α-aluminum oxide (space group R-3c), H_i–V_Al center, charge -1, spin 1/2, about C1 symmetry, nucleus: Al with 6 O at 1.84 to 1.99 Å, 1.87 Å from the atom with the most spin | DD-PBE0 on HSE06 geometries (remark: the isotropic part lacks core polarization) | ²⁷Al isotropic hyperfine coupling constant -20.0 MHz | axial part b of the aluminum-27 hyperfine interaction (A∥ = A_iso + 2b) 1.34 MHz
wurtzite aluminum nitride (space group P6_3mc), V_N–C_N center, charge +1, spin 1/2, about Cs symmetry, nucleus: Al with 4 N at 1.87 to 1.91 Å, 2.98 Å from the atom with the most spin, mean of 2 alike | HSE06 (remark: rough, as it's sensitive to the k-mesh; the isotropic part lacks core polarization) | ²⁷Al isotropic hyperfine coupling constant 8.64 MHz | axial part b of the aluminum-27 hyperfine interaction (A∥ = A_iso + 2b) 0.57 MHz